According to PBE0-D4//rev-vdW-DF2, solid Ga(C9H11F6N2O)(Me)2 (C9H11F6N2O has SMILES CN(C)CCN=C(C=C([O-])C(F)(F)F)C(F)(F)F) (hypothetical P21/c molecular crystal with the packing of its In counterpart, primitive cell with Z = 4, disorder represented by an ordered model) (remark: the same calculation in rev-vdW-DF2 missed its lab check on differences between like compounds) has a static sublimation energy (no vibrations) of 93.0 kJ/mol, a sublimation enthalpy at 298 K of 86.8 kJ/mol and a D4 dispersion part of the static sublimation energy of 94.9 kJ/mol.

According to PBE0-D4//rev-vdW-DF2, solid Zn(tmeda)(C4H7)2 (C4H7 has SMILES [CH-]=C(C)C) (molecular crystal, space group P21/c, 4 formula units per primitive cell) (remark: the same calculation in rev-vdW-DF2 missed its lab check on differences between like compounds) has a static sublimation energy (no vibrations) of 104.9 kJ/mol, a sublimation enthalpy at 298 K (estimated as the static energy minus 2RT) of 99.9 kJ/mol and a D4 dispersion part of the static sublimation energy of 108.9 kJ/mol.

At the r2SCAN+rVV10//rev-vdW-DF2 level, the sublimation 1/2 Al2(NEt2)2(tBu)2H2(s) → AlC8H20N(g) (P21/c molecular solid, 2 f.u. in each primitive cell, hypothetical packing borrowed from the analogous gallium compound) (remark: the same calculation in rev-vdW-DF2 missed its lab check on differences between like compounds) shows a static sublimation energy (no vibrations) of 187.0 kJ/mol and a sublimation enthalpy at 298 K (estimated as the static energy minus 2RT) of 182.0 kJ/mol.

At the rev-vdW-DF2 level, solid In2(C4H10N2O2)(iPr)4 (C4H10N2O2 has SMILES CN([O-])CCN(C)[O-]) (P1̄ molecular solid, 2 f.u. in each primitive cell, hypothetical packing borrowed from the analogous gallium compound) (remark: this method missed its lab check on differences between like compounds; the real compound may be bridged, and far less volatile; this functional's sublimation energies depend on the pseudopotentials) shows a static sublimation energy (no vibrations) of 133.8 kJ/mol, a sublimation enthalpy at 298 K (estimated as the static energy minus 2RT) of 128.9 kJ/mol, an energy to separate the crystal into unrelaxed molecules of 138.1 kJ/mol and an energy change of a free molecule on relaxing from its shape in the crystal of -4.3 kJ/mol.

According to rev-vdW-DF2, solid Rh(C5H7O3)3 (C5H7O3 has SMILES COC(=O)C=C(C)[O-]) (P1̄ molecular solid, 2 f.u. in each primitive cell, hypothetical packing borrowed from the analogous aluminum compound) (remark: this method missed its lab check on differences between like compounds; this functional's sublimation energies depend on the pseudopotentials) has a static sublimation energy (no vibrations) of 140.8 kJ/mol, a sublimation enthalpy at 298 K (estimated as the static energy minus 2RT) of 135.8 kJ/mol, an energy to separate the crystal into unrelaxed molecules of 150.1 kJ/mol and an energy change of a free molecule on relaxing from its shape in the crystal of -9.3 kJ/mol.

At the rev-vdW-DF2 level, the sublimation Zn4(dmae)4(Et)4(s) → Zn4(dmae)4(Et)4(g) (ordered representation of a disordered molecular crystal, in space group P21/c, primitive cell containing 4 formula units) (remark: this method missed its lab check on differences between like compounds; this functional's sublimation energies depend on the pseudopotentials) shows a static sublimation energy (no vibrations) of 162.8 kJ/mol, a sublimation enthalpy at 298 K (estimated as the static energy minus 2RT) of 157.8 kJ/mol, an energy to separate the crystal into unrelaxed molecules of 173.1 kJ/mol and an energy change of a free molecule on relaxing from its shape in the crystal of -10.4 kJ/mol.

At the rev-vdW-DF2 level, the sublimation Ga2(C7H13N2)2(Me)4(s) → Ga2(C7H13N2)2(Me)4(g) (C7H13N2 has SMILES CC(C)[N-]C1=NCCC1) (P21/c molecular solid, 2 f.u. in each primitive cell, hypothetical packing borrowed from the analogous aluminum compound) (remark: this method missed its lab check on differences between like compounds; this functional's sublimation energies depend on the pseudopotentials) shows a static sublimation energy (no vibrations) of 139.4 kJ/mol, a sublimation enthalpy at 298 K of 133.8 kJ/mol, an energy to separate the crystal into unrelaxed molecules of 144.5 kJ/mol and an energy change of a free molecule on relaxing from its shape in the crystal of -5.1 kJ/mol.

At the rev-vdW-DF2 level, the solid phase of W(C₆H₆)₂ (molecular crystal, space group Pa-3, 4 formula units per primitive cell, hypothetical packing copied from the Cr analogue) (remark: this method missed its lab check on differences between like compounds; the crystal wasn't fully relaxed; this functional's sublimation energies depend on the pseudopotentials) shows a static sublimation energy (no vibrations) of 101.2 kJ/mol, a sublimation enthalpy at 298 K of 96.3 kJ/mol, an energy to separate the crystal into unrelaxed molecules of 102.4 kJ/mol and an energy change of a free molecule on relaxing from its shape in the crystal of -1.2 kJ/mol.

At the r2SCAN-D4//rev-vdW-DF2 level, solid Gd(C11H20NO2)3 (C11H20NO2 has SMILES COCCN=C(C)C=C([O-])C(C)(C)C) (4 formula units per primitive cell of the P21/c molecular crystal) (remark: the same calculation in rev-vdW-DF2 missed its lab check on differences between like compounds) shows a static sublimation energy (no vibrations) of 157.3 kJ/mol, a sublimation enthalpy at 298 K (estimated as the static energy minus 2RT) of 152.3 kJ/mol and a D4 dispersion part of the static sublimation energy of 115.4 kJ/mol.

At the rev-vdW-DF2 level, solid Ir(C6H10)(C5H5) (C6H10 has SMILES C=CCCC=C) (molecular crystal, space group Pc, 2 formula units per primitive cell, hypothetical packing copied from the Co analogue, an ordered model of a disordered crystal) (remark: this method missed its lab check on differences between like compounds; this functional's sublimation energies depend on the pseudopotentials) shows a static sublimation energy (no vibrations) of 91.1 kJ/mol, a sublimation enthalpy at 298 K (estimated as the static energy minus 2RT) of 86.2 kJ/mol, an energy to separate the crystal into unrelaxed molecules of 92.9 kJ/mol and an energy change of a free molecule on relaxing from its shape in the crystal of -1.8 kJ/mol.

According to r2SCAN+rVV10//rev-vdW-DF2, solid Zn(Me)2 (4 formula units per primitive cell of the P21/c molecular crystal) (remark: the same calculation in rev-vdW-DF2 missed its lab check on differences between like compounds) has a static sublimation energy (no vibrations) of 54.1 kJ/mol and a sublimation enthalpy at 298 K of 48.8 kJ/mol.

At the r2SCAN-D4//rev-vdW-DF2 level, the sublimation Al2(C12H27O4Si)2(Me)4(s) → Al2(C12H27O4Si)2(Me)4(g) (C12H27O4Si has SMILES CC(C)(C)O[Si]([O-])(OC(C)(C)C)OC(C)(C)C) (molecular crystal, space group Pnn2, 2 formula units per primitive cell) (remark: the same calculation in rev-vdW-DF2 missed its lab check on differences between like compounds) shows a static sublimation energy (no vibrations) of 135.6 kJ/mol, a sublimation enthalpy at 298 K (estimated as the static energy minus 2RT) of 130.7 kJ/mol and a D4 dispersion part of the static sublimation energy of 106.2 kJ/mol.

At the rev-vdW-DF2 level, solid Zn4(C4H10NO)3(OMe)(Me)4 (C4H10NO has SMILES CCN([O-])CC) (molecular crystal, space group R3, 1 formula unit per primitive cell) (remark: this method missed its lab check on differences between like compounds; this functional's sublimation energies depend on the pseudopotentials) shows a static sublimation energy (no vibrations) of 143.2 kJ/mol, a sublimation enthalpy at 298 K of 139.8 kJ/mol, an energy to separate the crystal into unrelaxed molecules of 151.8 kJ/mol and an energy change of a free molecule on relaxing from its shape in the crystal of -8.7 kJ/mol.

At the r2SCAN-D4//rev-vdW-DF2 level, the vaporization of solid Rh₄F₂₀ to Rh₄F₂₀(g) (2 formula units per primitive cell of the P21/c molecular crystal) (remark: the same calculation in rev-vdW-DF2 missed its lab check on differences between like compounds; a free molecule has an imaginary mode; a free molecule's electronic state is unsure) shows a static sublimation energy (no vibrations) of 130.0 kJ/mol, a sublimation enthalpy at 298 K of 125.5 kJ/mol and a D4 dispersion part of the static sublimation energy of 71.7 kJ/mol.

At the r2SCAN-D4//rev-vdW-DF2 level, solid Zr(hmds)2Cl2 (molecular crystal, space group P212121, 4 formula units per primitive cell, hypothetical packing copied from the Ti analogue) (remark: the same calculation in rev-vdW-DF2 missed its lab check on differences between like compounds; the real compound may be bridged, and far less volatile) shows a static sublimation energy (no vibrations) of 103.8 kJ/mol, a sublimation enthalpy at 298 K (estimated as the static energy minus 2RT) of 98.9 kJ/mol and a D4 dispersion part of the static sublimation energy of 78.0 kJ/mol.

According to rev-vdW-DF2, the sublimation Al2(C2H6NO)2(Et)4(s) → Al2(C2H6NO)2(Et)4(g) (C2H6NO has SMILES NCC[O-]) (2 formula units per primitive cell of the P21/c molecular crystal) (remark: this method missed its lab check on differences between like compounds; this functional's sublimation energies depend on the pseudopotentials) has a static sublimation energy (no vibrations) of 152.9 kJ/mol, a sublimation enthalpy at 298 K of 148.3 kJ/mol, an energy to separate the crystal into unrelaxed molecules of 168.4 kJ/mol and an energy change of a free molecule on relaxing from its shape in the crystal of -15.5 kJ/mol.

According to PBE0-D4//rev-vdW-DF2, the vaporization of solid Mo₄F₂₀ to Mo₄F₂₀(g) (C2/m phase, molecular solid, 1 formula unit in each primitive cell) (remark: the same calculation in rev-vdW-DF2 missed its lab check on differences between like compounds) has a static sublimation energy (no vibrations) of 102.7 kJ/mol, a sublimation enthalpy at 298 K of 97.6 kJ/mol and a D4 dispersion part of the static sublimation energy of 118.0 kJ/mol.

According to rev-vdW-DF2, solid Sn(C6H6NSe)(Me)2Cl (C6H6NSe has SMILES Cc1cccnc1[Se-]) (4 formula units per primitive cell of the P21/c molecular crystal) (remark: this method missed its lab check on differences between like compounds; this functional's sublimation energies depend on the pseudopotentials) has a static sublimation energy (no vibrations) of 112.3 kJ/mol, a sublimation enthalpy at 298 K (estimated as the static energy minus 2RT) of 107.4 kJ/mol, an energy to separate the crystal into unrelaxed molecules of 121.2 kJ/mol and an energy change of a free molecule on relaxing from its shape in the crystal of -8.8 kJ/mol.

At the rev-vdW-DF2 level, solid Ir(C8H8)(C5H5) (C8H8 has SMILES C1=CC=CC=CC=C1) (P21/c molecular solid, 4 f.u. in each primitive cell, hypothetical packing borrowed from the analogous cobalt compound) (remark: this method missed its lab check on differences between like compounds; this functional's sublimation energies depend on the pseudopotentials) shows a static sublimation energy (no vibrations) of 101.1 kJ/mol, a sublimation enthalpy at 298 K (estimated as the static energy minus 2RT) of 96.2 kJ/mol, an energy to separate the crystal into unrelaxed molecules of 101.9 kJ/mol and an energy change of a free molecule on relaxing from its shape in the crystal of -0.8 kJ/mol.

At the r2SCAN-D4//rev-vdW-DF2 level, the sublimation Ga2Cl4H2(s) → Ga2Cl4H2(g) (molecular crystal, space group C2/c, 2 formula units per primitive cell) (remark: the same calculation in rev-vdW-DF2 missed its lab check on differences between like compounds) shows a static sublimation energy (no vibrations) of 81.9 kJ/mol, a sublimation enthalpy at 298 K of 76.8 kJ/mol and a D4 dispersion part of the static sublimation energy of 41.8 kJ/mol.

At the r2SCAN+rVV10//rev-vdW-DF2 level, Ru(CH3COCHCOCH3)3 in solid form (ordered representation of a disordered molecular crystal, in space group P21/c, primitive cell containing 4 formula units) (remark: the same calculation in rev-vdW-DF2 missed its lab check on differences between like compounds) shows a static sublimation energy (no vibrations) of 154.3 kJ/mol and a sublimation enthalpy at 298 K of 148.9 kJ/mol.

At the r2SCAN+rVV10//rev-vdW-DF2 level, solid Ti(C5Me5)(C6H13N2)(Me)2 (C6H13N2 has SMILES CCN=C(C)[N-]CC) (molecular crystal, space group P212121, 4 formula units per primitive cell, hypothetical packing copied from the Hf analogue) (remark: the same calculation in rev-vdW-DF2 missed its lab check on differences between like compounds) shows a static sublimation energy (no vibrations) of 121.1 kJ/mol and a sublimation enthalpy at 298 K (estimated as the static energy minus 2RT) of 116.1 kJ/mol.

At the r2SCAN-D4//rev-vdW-DF2 level, the sublimation 1/2 In2(NMe2)4(Me)2(s) → InC5H15N2(g) (hypothetical P21/c molecular crystal with the packing of its Ga counterpart, primitive cell with Z = 4, disorder represented by an ordered model) (remark: the same calculation in rev-vdW-DF2 missed its lab check on differences between like compounds; the real compound may be bridged, and far less volatile) shows a static sublimation energy (no vibrations) of 153.7 kJ/mol and a sublimation enthalpy at 298 K (estimated as the static energy minus 2RT) of 148.7 kJ/mol.

At the rev-vdW-DF2 level, solid Ga(C3H9As)Cl3 (C3H9As has SMILES C[As](C)C) (molecular crystal, space group P21/m, 2 formula units per primitive cell) (remark: this method missed its lab check on differences between like compounds; this functional's sublimation energies depend on the pseudopotentials) shows a static sublimation energy (no vibrations) of 118.1 kJ/mol, a sublimation enthalpy at 298 K of 112.7 kJ/mol, an energy to separate the crystal into unrelaxed molecules of 135.5 kJ/mol and an energy change of a free molecule on relaxing from its shape in the crystal of -17.3 kJ/mol.